Q: What does r²SCAN+rVV10 give for tetragonal La2Bi2TeSe (P4mm, tetragonal)?
A: The cell volume per atom is 31.0 Å3/atom.

Q: What does DFT (r2SCAN) give for orthorhombic YMg6Hf (Cmmm, orthorhombic)?
A: The ħω_p is 3.33 eV, the root-mean-square Fermi velocity is 4.87 ×10⁵ m/s, the product of resistivity and mean free path is 23.4 ×10⁻¹⁶ Ω m², the minimum plasma frequency is 3.10 eV, the max. plasma freq. is 3.58 eV and the ρλ product along the best axis is 22.4 ×10⁻¹⁶ Ω m².

Q: What does r²SCAN+U+rVV10 give for K2Fe2Cl7 (C2/m) (remark: elastically unstable)?
A: The elastic modulus c46 is 5.6 GPa.

Q: What does hybrid DFT (HSE06) give for monoclinic Ag3BrF3 (C2/m, monoclinic)?
A: The theoretical band gap in one spin channel is 2.64 eV.

Measurements on Mg2SiO4 (Fd-3m) find a bulk modulus of 185 GPa (ringwoodite).
Q: What does DFT (r2SCAN) give for spinel dimagnesium silicate?
A: The bulk elastic modulus is 191 GPa.

Q: What does r²SCAN+rVV10 give for monoclinic Sr2(O2)Br3 (C2/m, monoclinic)?
A: The E_f is -2.00 eV per atom.

Task: estimate the r²SCAN+U shifted to the HSE06 gap result for orthorhombic Fr2RbMnO4 (Imm2, orthorhombic).
Answer: refractive index n (λ → ∞) 1.81, electronic dielectric constant 3.27, real part of the complex refractive index at 589 nm 1.86, long-wavelength Δn 0.013, double refraction for 589 nm light 0.014 and Abbe number 21

Q: What does r²SCAN shifted to the HSE06 gap give for rhombohedral PmCu3S3 (R-3, rhombohedral) (remark: 4f levels left out)?
A: The theoretical offset of the absorption onset above the band gap is 0.56 eV, the direct absorption onset at α = 10 μm⁻¹ is 2.64 eV, the 589 nm absorption coefficient due to k-conserving transitions is 0.00 per μm and the theoretical maximum power conversion efficiency of a 0.5 μm thick solar cell from direct absorption is 10.4 %.